Calculated properties

* NdCuO₃ in R3̄c, #167: r²SCAN+U (remark: 4f moments left out) net magnetic moment μ 0.00 μB per atom
* Mg₁₅CoO₁₆ in R3̄m, #166: r²SCAN+U (remark: the magnetic order is undecided) net magnetic moment μ 0.09 μB per atom